## ZrY4N5 (I4/m, no. 87)
PET-MAD-S 1.6 (machine-learned potential) results
lowest zone-center optical phonon frequency (negative if imaginary): 88.40 1/cm

## CaB2O3F2 (P31m, no. 157)
SevenNet-0 (machine-learned potential) results
lowest zone-center optical phonon frequency (negative if imaginary): 112.9 1/cm

## β-brass (ZnCu) (Pm-3m, no. 221), -0.75% biaxial strain in the (111) plane
PET-OMAD-S (machine-learned potential) results
lowest zone-center optical phonon frequency (negative if imaginary): 202.4 1/cm

## α-NbO2
vdW-DF3-opt2 results
lowest zone-center optical phonon frequency (negative if imaginary): 67.89 1/cm